Calculated properties

O on N's site with added H near the interface of Al2O3 on GaN(0001), 0.9 Å into the GaN from interface 1, the Ga face, (0001), of GaN against Al2O3 | HSE06 (remark: one site in one model; not checked against measurements) | dissociation energy for release of a free H atom, defect charge q = 0 in both initial and final states 2.34 eV | hydrogen binding energy referenced to the free atom (Fermi energy at the GaN valence-band maximum, positive if favourable) 3.88 eV | H binding energy relative to the gas-phase atom (positive when bound, EF midway between the VBM and CBM of GaN) 2.27 eV | BE w.r.t. free H atom (positive = bound, EF at GaN CB edge) 1.86 eV